First-principles data

We ran SCAN+rVV10 on monoclinic AcCs₂LaOS₃ (No. 6) and found that its electron effective mass is 0.60 m_e. We ran r2SCAN meta-GGA on monoclinic Ge₂O₆Zr (No. 8) (remark: doubtful) and found that its electron effective mass is 0.88 m_e. We ran SCAN+rVV10 on rhombohedral CdCs₂P₂Rb₂ (No. 166) and found that its electron effective mass is 0.30 m_e. When Au3VS3Se (R3m) is calculated with r2SCAN+SOC (remark: doubtful), the electron effective mass is 1.86 m_e. We ran r2SCAN meta-GGA on tetragonal Al₂GeMgN₄ (No. 82) and found that its electron effective mass is 0.29 m_e. When Ga2TeS (R3m) is calculated with HSE06+D3(BJ), the electron effective mass is 0.17 m_e. When MgGe3O4 (I4mm) is calculated with MVS, the electron effective mass is 0.46 m_e. We ran r2SCAN meta-GGA on LaScO3 (P-6m2) and found that its electron effective mass is 0.56 m_e.